First-principles data

Within ωB97M(2)//PBE0-D3(BJ), the gas-phase reaction Cu(iPr-amd)2 → Cu(iPr-amd) + iPr-amd (iPr-amd: N,N'-diisopropylacetamidinato) (remark: not checked against measurements) is found to have a bond dissociation enthalpy at 298 K of 253.1 kJ/mol.
the gas-phase reaction Cu(hfac)2(OMe2) → Cu(hfac)2 + Me2O (hfac: hexafluoroacetylacetonato) was studied in ωB97M-V//PBE0-D3(BJ) (remark: this method missed its lab check), where its bond dissociation enthalpy at 298 K equals 56.1 kJ/mol, its Gibbs energy of reaction at 298 K and 1 bar equals 13 kJ/mol, its Gibbs energy of reaction at 500 K and 1 bar equals -19 kJ/mol and its Gibbs energy of reaction at 700 K and 1 bar equals -51 kJ/mol.
the gas-phase reaction MgCp2(SMe2) → MgCp2 + Me2S was studied in r²SCAN-D4//PBE0-D3(BJ) (remark: not checked against measurements), where its bond dissociation enthalpy at 298 K equals 14.5 kJ/mol.
Within ωB97M-V//PBE0-D3(BJ), the gas-phase reaction InH2(NH2) → InH(NH2) + H (remark: not checked against measurements) is found to have a bond dissociation enthalpy at 298 K of 306.7 kJ/mol, a Gibbs energy of reaction at 298 K and 1 bar of 272 kJ/mol, a Gibbs energy of reaction at 500 K and 1 bar of 248 kJ/mol and a Gibbs energy of reaction at 700 K and 1 bar of 223 kJ/mol.
Within ωB97M-V//PBE0-D3(BJ), the gas-phase reaction BiH2(CF3) → BiH2 + CF3 (remark: not checked against measurements) is found to have a bond dissociation enthalpy at 298 K of 206.5 kJ/mol, a Gibbs energy of reaction at 298 K and 1 bar of 160 kJ/mol, a Gibbs energy of reaction at 500 K and 1 bar of 128 kJ/mol and a Gibbs energy of reaction at 700 K and 1 bar of 97 kJ/mol.
the gas-phase reaction AuMe(OH2) → AuMe + H2O was studied in ωB97M-V//PBE0-D3(BJ) (remark: this method missed its lab check), where its bond dissociation enthalpy at 298 K equals 69.4 kJ/mol, its Gibbs energy of reaction at 298 K and 1 bar equals 35 kJ/mol, its Gibbs energy of reaction at 500 K and 1 bar equals 11 kJ/mol and its Gibbs energy of reaction at 700 K and 1 bar equals -12 kJ/mol.
the gas-phase reaction MnCp(CO)2(NH3) → MnCp(CO)2 + NH3 was studied in r²SCAN-D4//PBE0-D3(BJ) (remark: this method missed its lab check; a ground state's spin is unsure), where its bond dissociation enthalpy at 298 K equals 118.0 kJ/mol.
the gas-phase reaction HfH(OMe)3 → HfH(OMe)2 + OMe was studied in r²SCAN-D4//PBE0-D3(BJ) (remark: not checked against measurements), where its bond dissociation enthalpy at 298 K equals 494.5 kJ/mol.
the gas-phase reaction PH2(NMe2) → PH2 + NMe2 was studied in PBE0-D3(BJ) (remark: not checked against measurements), where its bond dissociation enthalpy at 298 K equals 265.1 kJ/mol and its reaction entropy at 298 K and 1 bar equals 171 J/(mol K).
Within PBE0-D3(BJ), the gas-phase reaction Ta(NEt)F3 → Ta(NEt)F2 + F is found to have a bond dissociation enthalpy at 298 K of 610.7 kJ/mol and a reaction entropy at 298 K and 1 bar of 148 J/(mol K).
the gas-phase reaction SbMe3 → SbMe2 + Me was studied in ωB97M(2)//PBE0-D3(BJ), where its bond dissociation enthalpy at 298 K equals 255.4 kJ/mol.
the gas-phase reaction Cu(hfac)(py) → Cu(hfac) + pyridine (hfac: hexafluoroacetylacetonato, py: pyridine) was studied in ωB97M(2)//PBE0-D3(BJ) (remark: this method missed its lab check), where its bond dissociation enthalpy at 298 K equals 166.9 kJ/mol.